Calculated properties

Formula  Symmetry  Method  Result
La2Co15Al2  R-3m  r2SCAN  magnetic moment at the La site -0.24 Bohr magnetons; magnetic moment at the Al site -0.08 Bohr magnetons
CrNi₆Rh₂  C2/m, #12  r2SCAN  magnetic moment at the Cr site -2.71 Bohr magnetons; magnetic moment at the Rh site 0.60 Bohr magnetons